Compound	System	Theory	Remark	Net s spin on the atom (in its PAW sphere) [electrons]	Net p spin on the atom (in its PAW sphere) [electrons]	Net d spin on the atom (in its PAW sphere) [electrons]
amorphous InGaZnO4	Zn atom (neighbours O at 1.96, 2.01 and 2.10 Å; nearest metal Ga at 2.71 Å; 1.61 Å from the defect) at an O vacancy (charge +1; the missing O was bonded to 1 In, 1 Ga and 2 Zn; nearest metals Zn at 1.6 Å, Ga at 1.9 Å, Zn at 2.3 Å, In at 3.0 Å and Ga at 3.2 Å)	HSE06 on r2SCAN geometries	a learned potential made the glass; the structure isn't a minimum in HSE06; this form is never the stable one in HSE06	0.063	0.046	0.008